[r2SCAN with HSE06's shift] a-Hf0.77Nb0.23Ox (remark: a learned potential made the glass): computed Tauc bandgap Eg = 4.539 eV, refractive index at a wavelength of 633 nm = 2.126
[r2SCAN with HSE06's shift] a-Se0.45Ge0.37In0.18 (remark: a learned potential made the glass; this method failed a lab check: Tauc gap, between like materials): computed Tauc bandgap Eg = 0.496 eV
[r2SCAN with HSE06's shift] a-Si0.89Ca0.11Ox (remark: a learned potential made the glass): computed Tauc bandgap Eg = 7.150 eV, refractive index at a wavelength of 633 nm = 1.513
[r2SCAN with HSE06's shift] a-Si0.64B0.22Zr0.14Ox (remark: a learned potential made the glass): computed Tauc bandgap Eg = 6.018 eV, refractive index at a wavelength of 633 nm = 1.572
[r2SCAN with HSE06's shift] amorphous Hf43Ti31Zr26 oxide (remark: a learned potential made the glass): computed Tauc bandgap Eg = 4.385 eV, refractive index at a wavelength of 633 nm = 2.215
[r2SCAN with HSE06's shift] amorphous Sb33Ge14Te53 (remark: a learned potential made the glass; this method failed a lab check: Tauc gap, between like materials): computed Tauc bandgap Eg = 0.546 eV
[r2SCAN with HSE06's shift] amorphous silicon aluminum oxynitride (Si0.59Al0.41O0.77N0.683) (remark: a learned potential made the glass): computed Tauc bandgap Eg = 5.116 eV, refractive index at a wavelength of 633 nm = 1.813
[r2SCAN with HSE06's shift] amorphous Hf31Al28Ta21Si20 oxide (remark: a learned potential made the glass): computed Tauc bandgap Eg = 5.323 eV, refractive index at a wavelength of 633 nm = 1.852
[r2SCAN with HSE06's shift] a-Ge0.48Se0.29Te0.18Sb0.05 (remark: a learned potential made the glass; this method failed a lab check: Tauc gap, between like materials): computed Tauc bandgap Eg = 0.532 eV
[r2SCAN with HSE06's shift] a-Te0.38Ge0.34As0.28 (remark: a learned potential made the glass; this method failed a lab check: Tauc gap, between like materials): computed Tauc bandgap Eg = 0.544 eV
[r2SCAN with HSE06's shift] a-Ta0.71Ba0.29Ox (remark: a learned potential made the glass): computed Tauc bandgap Eg = 4.858 eV, refractive index at a wavelength of 633 nm = 1.990
[r2SCAN with HSE06's shift] a-Al0.58Si0.3Hf0.12Ox (remark: a learned potential made the glass): computed Tauc bandgap Eg = 6.040 eV, refractive index at a wavelength of 633 nm = 1.671
[r2SCAN with HSE06's shift] a-Ta0.71Si0.22Ti0.07Ox (remark: a learned potential made the glass): computed Tauc bandgap Eg = 4.755 eV, refractive index at a wavelength of 633 nm = 1.976
[r2SCAN with HSE06's shift] amorphous Si54B23Ca18Al5 oxide (remark: a learned potential made the glass): computed Tauc bandgap Eg = 7.038 eV, refractive index at a wavelength of 633 nm = 1.540
[r2SCAN with HSE06's shift] a-Ti0.56Ta0.44Ox (remark: a learned potential made the glass): computed Tauc bandgap Eg = 4.189 eV, refractive index at a wavelength of 633 nm = 2.287
[r2SCAN with HSE06's shift] a-Ta0.59Y0.27Hf0.07Zr0.07Ox (remark: a learned potential made the glass): computed Tauc bandgap Eg = 4.735 eV, refractive index at a wavelength of 633 nm = 2.117
[r2SCAN with HSE06's shift] amorphous Sn61Al21Mg18 oxide (remark: a learned potential made the glass): computed Tauc bandgap Eg = 2.794 eV, refractive index at a wavelength of 633 nm = 1.955
[r2SCAN with HSE06's shift] amorphous Ge32As13Te55 (remark: a learned potential made the glass; this method failed a lab check: Tauc gap, between like materials): computed Tauc bandgap Eg = 0.458 eV
[r2SCAN with HSE06's shift] a-Ge0.43Se0.33Te0.24 (remark: a learned potential made the glass; this method failed a lab check: Tauc gap, between like materials): computed Tauc bandgap Eg = 0.709 eV
[r2SCAN with HSE06's shift] amorphous Ge68Si17Al15 oxide (remark: a learned potential made the glass): computed Tauc bandgap Eg = 4.912 eV, refractive index at a wavelength of 633 nm = 1.602
[r2SCAN with HSE06's shift] a-HfTeOx (Hf:Te = 35:65) (remark: a learned potential made the glass): computed Tauc bandgap Eg = 3.621 eV, refractive index at a wavelength of 633 nm = 2.110
[r2SCAN with HSE06's shift] amorphous aluminum scandium oxynitride (Al0.59Sc0.41O1.327N0.115) (remark: a learned potential made the glass): computed Tauc bandgap Eg = 5.101 eV, refractive index at a wavelength of 633 nm = 1.913
[r2SCAN with HSE06's shift] amorphous Y79Al16La5 oxide (remark: a learned potential made the glass): computed Tauc bandgap Eg = 5.358 eV, refractive index at a wavelength of 633 nm = 1.955
[r2SCAN with HSE06's shift] a-Si0.56Sr0.23Al0.15B0.06Ox (remark: a learned potential made the glass): computed Tauc bandgap Eg = 6.481 eV, refractive index at a wavelength of 633 nm = 1.562
[r2SCAN with HSE06's shift] a-As0.32Se0.31S0.19Ge0.18 (remark: a learned potential made the glass; this method failed a lab check: Tauc gap, between like materials): computed Tauc bandgap Eg = 1.569 eV
[r2SCAN with HSE06's shift] a-Hf0.54Zr0.33Al0.13Ox (remark: a learned potential made the glass): computed Tauc bandgap Eg = 5.279 eV, refractive index at a wavelength of 633 nm = 2.088
[r2SCAN with HSE06's shift] amorphous Zr50Hf35Al15 oxynitride with 16% N (remark: a learned potential made the glass): computed Tauc bandgap Eg = 3.840 eV, refractive index at a wavelength of 633 nm = 2.234
[r2SCAN with HSE06's shift] a-Ti0.42Ta0.3Ge0.28Ox (remark: a learned potential made the glass): computed Tauc bandgap Eg = 4.400 eV, refractive index at a wavelength of 633 nm = 2.124
[r2SCAN with HSE06's shift] a-Y0.48Zr0.3Al0.22Ox (remark: a learned potential made the glass): computed Tauc bandgap Eg = 5.377 eV, refractive index at a wavelength of 633 nm = 1.995
[r2SCAN with HSE06's shift] a-Te0.73Ge0.18As0.09 (remark: a learned potential made the glass; this method failed a lab check: Tauc gap, between like materials): computed Tauc bandgap Eg = 0.713 eV
[r2SCAN with HSE06's shift] amorphous Al38La38Zr24 oxide (remark: a learned potential made the glass): computed Tauc bandgap Eg = 5.483 eV, refractive index at a wavelength of 633 nm = 1.961
[r2SCAN with HSE06's shift] amorphous Ge19Te54Se27 (remark: a learned potential made the glass; this method failed a lab check: Tauc gap, between like materials): computed Tauc bandgap Eg = 0.935 eV